DFT results

InGa2AlO6 [C2/c], (100) surface, ending in Ga over O by r²SCAN -> E_surf 1.24 J/m^2
BaCuP [#194], (101̄0) facet, outermost layer a half layer of Ba, subsurface CuP by r²SCAN -> isotropic surface stress f (tensile positive) -0.6 N/m
rock-salt PbSe [#225], point defect Seᵢ, in the growth that favours it most by r2SCAN+rVV10 with HSE06 band edges -> midgap formation energy 1.87 eV
NbPdSi [#62], (001) facet, outermost layer Pd, subsurface Si by r²SCAN -> E_surf 2.34 J/m^2